First-principles data

r2SCAN run on HfFe (Pm-3m) finished: bulk modulus = 157 GPa
r2SCAN run on OsSbTe (#14) finished: bulk modulus = 132 GPa
r2SCAN run on Mn3Pt7 (#12) finished: bulk modulus = 211 GPa
r2SCAN+U run on CuZnW2O8 (P1) finished: bulk modulus = 126 GPa